{"compound": "Sr₂Mg₆Al", "space_group": "C2/m", "method": "r2SCAN", "ε′(633 nm)": -15, "imaginary part of the dielectric constant at a wavelength of 633 nm": 15}
{"compound": "Ba₂GaSn₂", "space_group": "Amm2", "method": "r2SCAN", "ε′(633 nm)": -1.7, "imaginary part of the dielectric constant at a wavelength of 633 nm": 9.8}
{"compound": "A15 Nb₃Ga", "method": "r2SCAN", "ε′(633 nm)": -0.67, "imaginary part of the dielectric constant at a wavelength of 633 nm": 31}
{"compound": "LaCoPdAs₂", "space_group": "P4/nmm", "method": "r2SCAN", "ε′(633 nm)": 1.7, "imaginary part of the dielectric constant at a wavelength of 633 nm": 11}
{"compound": "Sr3Pt3Ga8", "space_group": "C2/m", "method": "r2SCAN", "ε′(633 nm)": -4.4, "imaginary part of the dielectric constant at a wavelength of 633 nm": 24}
{"compound": "Cu₄Ag", "space_group": "P4/nmm", "method": "r2SCAN", "ε′(633 nm)": -12, "imaginary part of the dielectric constant at a wavelength of 633 nm": 6.9}
{"compound": "Ba₂CaAl₂Ge₂", "space_group": "Immm", "method": "r2SCAN", "ε′(633 nm)": 9.9, "imaginary part of the dielectric constant at a wavelength of 633 nm": 18}
{"compound": "CeNiSi", "space_group": "I4₁md", "method": "r2SCAN", "ε′(633 nm)": -4.0, "imaginary part of the dielectric constant at a wavelength of 633 nm": 23}
{"compound": "PtAu", "space_group": "R3̄m", "method": "r2SCAN", "ε′(633 nm)": -15, "imaginary part of the dielectric constant at a wavelength of 633 nm": 17}
{"compound": "Mg2Au4GaSn", "space_group": "R-3m", "method": "r2SCAN", "ε′(633 nm)": -27, "imaginary part of the dielectric constant at a wavelength of 633 nm": 28}
{"compound": "Zr₄IrGa", "space_group": "I422", "method": "r2SCAN", "ε′(633 nm)": -5.8, "imaginary part of the dielectric constant at a wavelength of 633 nm": 19}
{"compound": "Bi3SbAs4", "space_group": "Pm-3m", "method": "r2SCAN+rVV10", "ε′(633 nm)": -50, "imaginary part of the dielectric constant at a wavelength of 633 nm": 13}
{"compound": "PdAu2Te4", "space_group": "Imma", "method": "r2SCAN+rVV10", "ε′(633 nm)": -3.0, "imaginary part of the dielectric constant at a wavelength of 633 nm": 15}
{"compound": "Ca₂InSi", "space_group": "P2₁/m", "method": "r2SCAN", "ε′(633 nm)": 7.8, "imaginary part of the dielectric constant at a wavelength of 633 nm": 17}
{"compound": "YMgSn₂", "space_group": "P4/mmm", "method": "r2SCAN", "ε′(633 nm)": -8.5, "imaginary part of the dielectric constant at a wavelength of 633 nm": 14}
{"compound": "La₂MgNiBi", "space_group": "P4/mmm", "method": "r2SCAN+rVV10", "ε′(633 nm)": 7.1, "imaginary part of the dielectric constant at a wavelength of 633 nm": 20}
{"compound": "PdZn₂Al₆", "space_group": "Immm", "method": "r2SCAN", "ε′(633 nm)": 11, "imaginary part of the dielectric constant at a wavelength of 633 nm": 15}
{"compound": "Ir₂In₂Ga", "space_group": "Ibam", "method": "r2SCAN", "ε′(633 nm)": 4.2, "imaginary part of the dielectric constant at a wavelength of 633 nm": 14}
{"compound": "Sc₂NiIn", "space_group": "P4/mmm", "method": "r2SCAN", "ε′(633 nm)": 5.4, "imaginary part of the dielectric constant at a wavelength of 633 nm": 12}
{"compound": "RbBi2F8", "space_group": "C2/m", "method": "r2SCAN", "ε′(633 nm)": 2.6, "imaginary part of the dielectric constant at a wavelength of 633 nm": 0.31}
{"compound": "TiAg₃Zn₁₂", "space_group": "P4/mmm", "method": "r2SCAN", "ε′(633 nm)": -17, "imaginary part of the dielectric constant at a wavelength of 633 nm": 33}
{"compound": "TiTaB₂", "space_group": "Amm2", "method": "r2SCAN", "ε′(633 nm)": 6.4, "imaginary part of the dielectric constant at a wavelength of 633 nm": 20}
{"compound": "Zr3Mn2Al", "space_group": "P4/mmm", "method": "r2SCAN", "ε′(633 nm)": -5.4, "imaginary part of the dielectric constant at a wavelength of 633 nm": 25}
{"compound": "HfZrTi", "space_group": "P6̄m2", "method": "r2SCAN", "ε′(633 nm)": 3.1, "imaginary part of the dielectric constant at a wavelength of 633 nm": 26}
{"compound": "HfWB₂", "space_group": "Amm2", "method": "r2SCAN", "ε′(633 nm)": 0.70, "imaginary part of the dielectric constant at a wavelength of 633 nm": 24}
{"compound": "Sc₂Hf₃N₄", "space_group": "P3̄m1", "method": "r2SCAN", "ε′(633 nm)": -1.3, "imaginary part of the dielectric constant at a wavelength of 633 nm": 7.8}
{"compound": "ordered Mg₀.₆₂₅Zn₀.₃₇₅", "space_group": "C2/m", "method": "r2SCAN", "ε′(633 nm)": -33, "imaginary part of the dielectric constant at a wavelength of 633 nm": 14}
{"compound": "BaPd2PtAs2", "space_group": "I4/mmm", "method": "r2SCAN", "ε′(633 nm)": 3.7, "imaginary part of the dielectric constant at a wavelength of 633 nm": 6.2}
{"compound": "Zr₂AuGa₃", "space_group": "Cm", "method": "r2SCAN", "ε′(633 nm)": 6.5, "imaginary part of the dielectric constant at a wavelength of 633 nm": 20}
{"compound": "BaLaIn6", "space_group": "Pmm2", "method": "r2SCAN", "ε′(633 nm)": -5.5, "imaginary part of the dielectric constant at a wavelength of 633 nm": 23}
{"compound": "La₂Pt₆GaB", "space_group": "I4mm", "method": "r2SCAN", "ε′(633 nm)": -5.2, "imaginary part of the dielectric constant at a wavelength of 633 nm": 23}
{"compound": "Ta₂MoSi₆", "space_group": "C222", "method": "r2SCAN", "ε′(633 nm)": 24, "imaginary part of the dielectric constant at a wavelength of 633 nm": 21}